First-principles data

Crystal & Symmetry & Functional & Formation energy from the elements [eV atom⁻¹] \\
\hline
Pd$_{13}$Ge$_{2}$ & No. 2 & r2SCAN meta-GGA & -0.22 \\